Calculated properties

SrLiP (space group P6_3/mmc), on the lattice of SrLiAs
functional: MACE-MPA-0 (machine-learned potential)
shear modulus (VRH average): 26.51 GPa
E_VRH: 64.19 GPa
C11: 80.37 GPa
C12: 23.80 GPa
C13: 17.98 GPa
C33: 57.90 GPa

TiCr2Ag9 (space group P4/mmm), on the lattice of TiCr2Pt9
functional: MACE-MPA-0 (machine-learned potential)
shear modulus (VRH average): 52.72 GPa
E_VRH: 145.6 GPa
C11: 237.2 GPa
C12: 186.6 GPa
C13: 189.1 GPa
C33: 237.2 GPa

Ba2Ag2HfS5 (space group C2/m)
functional: DFT (r2SCAN)
shear modulus (VRH average): 28.11 GPa
E_VRH: 73.18 GPa
Poisson's ratio (Hill): 0.302
longitudinal wave speed c_L in a polycrystal: 4.149 km/s
polycrystalline transverse sound velocity: 2.212 km/s

RuGaCl6 (space group R-3)
functional: SevenNet-l3i5 (machine-learned potential)
shear modulus (VRH average): 23.77 GPa
E_VRH: 58.93 GPa
C11: 62.37 GPa
C12: 16.52 GPa
C13: 26.85 GPa
C33: 80.15 GPa

Sr4CuAuSb2 (space group P4/mmm)
functional: optB88-vdW
shear modulus (VRH average): 24.72 GPa
E_VRH: 61.31 GPa
C11: 71.73 GPa
C12: 29.82 GPa
C13: 17.49 GPa

Ti2CoN2 (space group I4/mmm)
functional: MACE-MPA-0 (machine-learned potential)
shear modulus (VRH average): 122.8 GPa
E_VRH: 314.8 GPa
C11: 414.9 GPa
C12: 205.6 GPa
C13: 133.1 GPa
C33: 400.3 GPa

In3AlP2Sb2 (space group P-4m2)
functional: MACE-MPA-0 (machine-learned potential)
shear modulus (VRH average): 22.29 GPa
E_VRH: 59.08 GPa
C11: 91.48 GPa
C12: 29.95 GPa
C13: 47.04 GPa
C33: 75.49 GPa

Na4HClBr2 (space group P2/m)
functional: PET-OMAD-S (machine-learned potential)
shear modulus (VRH average): 12.60 GPa
E_VRH: 31.83 GPa
Poisson's ratio (Hill): 0.263
longitudinal wave speed c_L in a polycrystal: 3.848 km/s
polycrystalline transverse sound velocity: 2.181 km/s
elastic-constant Debye temperature T_D: 255.4 K

Na2LiCoH6 (space group Fm-3m)
functional: PET-OMat-S (machine-learned potential)
shear modulus (VRH average): 30.24 GPa
E_VRH: 72.56 GPa
C11: 70.07 GPa
C12: 25.40 GPa
C44: 37.04 GPa
Poisson's ratio (Hill): 0.200

TaZn3 (space group P-6m2)
functional: PET-OMat-S (machine-learned potential)
shear modulus (VRH average): 16.59 GPa
E_VRH: 47.15 GPa
C11: 114.1 GPa
C12: 112.8 GPa
C13: 66.22 GPa
C33: 176.6 GPa

IrPd3 (space group Pm-3m)
functional: PET-OMat-S (machine-learned potential)
shear modulus (VRH average): 72.45 GPa
E_VRH: 193.0 GPa
C11: 261.8 GPa
C12: 156.0 GPa
C44: 89.41 GPa
Poisson's ratio (Hill): 0.332

TiFePd2 (space group I4/mmm)
functional: SevenNet-l3i5 (machine-learned potential)
shear modulus (VRH average): 46.48 GPa
E_VRH: 129.7 GPa
C11: 254.7 GPa
C12: 213.4 GPa
C13: 155.5 GPa
C33: 293.4 GPa